Computed values

The etch step (*Ge)(*GeH)(*Si)Si(OH) + H2O(g) + H2O(g) → (*Ge)(*GeH)Si(OH)2 + *SiH + H2O(g) (H2O breaking the Si-Si back bond, with a second H2O as the proton's relay) on Si0.5Ge0.5(100)-(2×1):H (one H per dimer atom) (at the Si that starts bonded to O at 1.66, Si at 2.36, Ge at 2.41 and Ge at 2.47 Å, whose 2.36 Å bond breaks, 1.22 nm² cell) was studied in transition-state theory on HSE06-D3(BJ)//r2SCAN+rVV10 (remark: r2SCAN+rVV10 missed its lab check on barriers; one random arrangement of the alloy), where its log10 of the rate constant of crossing the barrier in s⁻¹ (from the adsorbed state, 25 °C) equals -14.3, its log10 of the rate constant of crossing the barrier in s⁻¹ (from the adsorbed state, 250 °C) equals -3.7 and its log10 of the rate constant of crossing the barrier in s⁻¹ (from the adsorbed state, 600 °C) equals 2.0.

Within transition-state theory on HSE06-D3(BJ)//r2SCAN+rVV10 with a ωB97M-V cluster correction, the reaction Si3H8(g) → Si3H7* + H* (dissociative adsorption) at two bonded surface atoms (bare Si and bare Si) on otherwise H-terminated Si(110) (1.25 nm² cell) (remark: r2SCAN+rVV10 missed its lab check on barriers) is found to have a log10 of the rate constant of crossing the barrier in s⁻¹ (from the adsorbed state, 800 °C) of 9.6 and a log10 of the rate constant of crossing the barrier in s⁻¹ (from the adsorbed state, 1000 °C) of 10.0.

The etch step (*O)2Si(OH)2 + HF(g) + H2O(g) → (*O)2SiF(OH) + H2O(g) + H2O(g) (HF replacing OH, with H2O as the proton's relay) on OH-covered SiO2 (0001) surface (α-quartz model) with 9.7 silanediol-type hydroxyls per nm², counted as OH (1.44 nm² cell) was studied in transition-state theory on r2SCAN+rVV10 (remark: this method missed its lab check on barriers; the products lie above the transition state), where its log10 of the rate constant of crossing the barrier in s⁻¹ (from the adsorbed state, 25 °C) equals -0.3, its log10 of the rate constant of crossing the barrier in s⁻¹ (from the adsorbed state, 250 °C) equals 4.4 and its log10 of the rate constant of crossing the barrier in s⁻¹ (from the adsorbed state, 600 °C) equals 6.9.

Within transition-state theory on rev-vdW-DF2//r2SCAN+rVV10, the reaction BH2* → BH* + H* (decomposition of an adsorbed fragment; the group's H moves to a surface Si atom that is three or more bonds from its site, and its B atom bonds to a surface Si atom that is two bonds from its site) at the two atoms of one dimer (Si-BH2 and Si-H) on otherwise clean Si(001)-2×1, with one C atom just under the site (2.36 nm² cell) (remark: r2SCAN+rVV10 missed its lab check on barriers; the surface rearranged as it relaxed) is found to have a log10 of the rate constant of crossing the barrier in s⁻¹ (400 °C) of 6.6, a log10 of the rate constant of crossing the barrier in s⁻¹ (600 °C) of 8.0, a log10 of the rate constant of crossing the barrier in s⁻¹ (800 °C) of 8.9 and a log10 of the rate constant of crossing the barrier in s⁻¹ (1000 °C) of 9.5.

The reaction GeH3* → GeH2* + H* (decomposition of an adsorbed fragment; the group's H moves to a surface Si atom that is three or more bonds from its site, and its Ge atom bonds to a surface P atom that is two bonds from its site) at the two atoms of one dimer (Si-GeH3 and Si-H) on otherwise clean Si(001) 2×1 surface with one P atom in the nearest equivalent outermost-layer site not bonded to the site (2.36 nm² cell) was studied in transition-state theory on RPBE//r2SCAN+rVV10 (remark: r2SCAN+rVV10 missed its lab check on barriers; a bare dimer is flat rather than buckled in some state; a spin crossing wasn't calculated; a structure isn't fully relaxed; its electronic state is in doubt), where its log10 of the rate constant of crossing the barrier in s⁻¹ (400 °C) equals 6.8, its log10 of the rate constant of crossing the barrier in s⁻¹ (600 °C) equals 8.1, its log10 of the rate constant of crossing the barrier in s⁻¹ (800 °C) equals 9.0 and its log10 of the rate constant of crossing the barrier in s⁻¹ (1000 °C) equals 9.6.

The ligand transfer O* + SOCl2 → O-SOCl* + Cl*, which hands Cl to a top Hf atom (originally bonded to 6 O) on unmodified (-111) face of monoclinic-phase HfO2 (1.31 nm² cell) was studied in transition-state theory on rev-vdW-DF2//r2SCAN+rVV10 (remark: not checked against measurements; a higher saddle may lie on the way; the ligand ends on another atom; the saddle covers only a later part of the step), where its log10 of the rate constant of crossing the barrier in s⁻¹ (from the adsorbed state, 150 °C) equals 11.4, its log10 of the rate constant of crossing the barrier in s⁻¹ (from the adsorbed state, 250 °C) equals 11.6 and its log10 of the rate constant of crossing the barrier in s⁻¹ (from the adsorbed state, 350 °C) equals 11.8.

Within transition-state theory on HSE06-D3(BJ)//r2SCAN+rVV10, the etch step HBr(g) → Br (on 1 Si) + H (on 1 N) (HBr splitting its H-Br bond, starting over Si and N) on bare β-Si3N4(10-10) slab (1.32 nm² cell) (remark: not checked against measurements) is found to have a log10 of the rate constant of crossing the barrier in s⁻¹ (from the adsorbed state, 25 °C) of 8.4, a log10 of the rate constant of crossing the barrier in s⁻¹ (from the adsorbed state, 250 °C) of 10.1 and a log10 of the rate constant of crossing the barrier in s⁻¹ (from the adsorbed state, 600 °C) of 11.1.

The reaction aniline → NHPh* + H* (dissociative adsorption) on clean tungsten (110) surface (1.13 nm² cell) was studied in transition-state theory on RPBE//r2SCAN+rVV10 (remark: r2SCAN+rVV10 missed its lab check on barriers), where its log10 of the rate constant of crossing the barrier in s⁻¹ (from the adsorbed state, 100 °C) equals 4.1, its log10 of the rate constant of crossing the barrier in s⁻¹ (from the adsorbed state, 200 °C) equals 6.0, its log10 of the rate constant of crossing the barrier in s⁻¹ (from the adsorbed state, 300 °C) equals 7.3 and its log10 of the rate constant of crossing the barrier in s⁻¹ (from the adsorbed state, 400 °C) equals 8.2.

The reaction HfCp(NMe2)3 → Hf(C5H5)(NMe2)2* + NMe2* (dissociative adsorption) on TiN(100) surface without adsorbates (1.16 nm² cell) was studied in transition-state theory on r2SCAN+rVV10 (remark: this method missed its lab check on barriers; crowded by its periodic images; its electronic state is in doubt), where its log10 of the rate constant of crossing the barrier in s⁻¹ (from the adsorbed state, 100 °C) equals 1.8, its log10 of the rate constant of crossing the barrier in s⁻¹ (from the adsorbed state, 200 °C) equals 4.2, its log10 of the rate constant of crossing the barrier in s⁻¹ (from the adsorbed state, 300 °C) equals 5.8 and its log10 of the rate constant of crossing the barrier in s⁻¹ (from the adsorbed state, 400 °C) equals 6.9.

The reaction Si2H6(g) → SiH3* + SiH3* (dissociative adsorption) at the two atoms of one dimer (bare Si and bare Si) on otherwise H-covered Si0.75Ge0.25(001)-2×1, strained to the lattice of Si (−1.0%) (2.36 nm² cell) was studied in transition-state theory on r2SCAN+rVV10 (remark: this method missed its lab check on barriers; one random arrangement of the alloy), where its log10 of the rate constant of crossing the barrier in s⁻¹ (from the adsorbed state, 800 °C) equals 10.4 and its log10 of the rate constant of crossing the barrier in s⁻¹ (from the adsorbed state, 1000 °C) equals 10.8.

Within transition-state theory on HSE06-D3(BJ)//r2SCAN+rVV10, the reaction SiH3* + H* → SiH2* + H2(g) (elimination from an adsorbed fragment; the group's H leaves with the other site's H) at two bonded surface atoms (Ge-SiH3 and Ge-H) on otherwise H-terminated Ge(110) (1.36 nm² cell) (remark: not checked against measurements) is found to have a log10 of the rate constant of crossing the barrier in s⁻¹ (300 °C) of -6.4, a log10 of the rate constant of crossing the barrier in s⁻¹ (400 °C) of -3.5 and a log10 of the rate constant of crossing the barrier in s⁻¹ (500 °C) of -1.4.

Within transition-state theory on HSE06-D3(BJ)//r2SCAN+rVV10, the reaction GeH4(g) → GeH3* + H* (dissociative adsorption) at the two atoms of one dimer (bare Si and bare Si) on clean 2×1-reconstructed Si(001) surface with one Sn atom at the nearest like surface site to which the reaction site is not bonded (2.36 nm² cell) (remark: r2SCAN+rVV10 missed its lab check on barriers) is found to have a log10 of the rate constant of crossing the barrier in s⁻¹ (from the adsorbed state, 800 °C) of 10.6 and a log10 of the rate constant of crossing the barrier in s⁻¹ (from the adsorbed state, 1000 °C) of 10.8.

The etch step *MoOF3 + *F → MoOF4(g) (the Mo is an adatom, and takes F from the terrace) on Mo(110) with 8.0×10¹⁴ F/cm² on its terrace (1.12 nm² cell) was studied in transition-state theory on rev-vdW-DF2//r2SCAN+rVV10 (remark: not checked against measurements; a higher saddle may lie on the way; the products lie above the transition state; the reference surface isn't in its lowest form), where its log10 of the rate constant of crossing the barrier in s⁻¹ (25 °C) equals -1.4, its log10 of the rate constant of crossing the barrier in s⁻¹ (250 °C) equals 4.5 and its log10 of the rate constant of crossing the barrier in s⁻¹ (600 °C) equals 7.6.

The reaction B (second layer) + Ge (top layer) → B (top layer) + Ge (second layer) (direct exchange between the top two layers; the two bonded atoms swap places directly, with no adatom or vacancy to help) on clean Ge(001)-2×1 (2.56 nm² cell) was studied in transition-state theory on RPBE//r2SCAN+rVV10 (remark: not checked against measurements; a bare dimer is flat rather than buckled in some state), where its log10 of the rate constant of crossing the barrier in s⁻¹ (300 °C) equals -2.5, its log10 of the rate constant of crossing the barrier in s⁻¹ (400 °C) equals -0.1 and its log10 of the rate constant of crossing the barrier in s⁻¹ (500 °C) equals 1.7.

The reaction H* + H* → H2(g) (recombinative desorption) at two bonded surface atoms (Ga-H and N-H) on otherwise clean GaN(10-10) under +3.0% in-plane strain (1.40 nm² cell) was studied in transition-state theory on rev-vdW-DF2//r2SCAN+rVV10 (remark: r2SCAN+rVV10 missed its lab check on barriers), where its log10 of the rate constant of crossing the barrier in s⁻¹ (700 °C) equals 2.1, its log10 of the rate constant of crossing the barrier in s⁻¹ (900 °C) equals 4.0 and its log10 of the rate constant of crossing the barrier in s⁻¹ (1100 °C) equals 5.4.

The reaction GeH4(g) → GeH3* + H* (dissociative adsorption) at the two atoms of one dimer (bare Si and bare Si) on clean 2×1-reconstructed Si(001) surface with one As atom at the nearest like surface site to which the reaction site is not bonded (2.36 nm² cell) was studied in transition-state theory on r2SCAN+rVV10 (remark: this method missed its lab check on barriers), where its log10 of the rate constant of crossing the barrier in s⁻¹ (from the adsorbed state, 800 °C) equals 10.7 and its log10 of the rate constant of crossing the barrier in s⁻¹ (from the adsorbed state, 1000 °C) equals 11.0.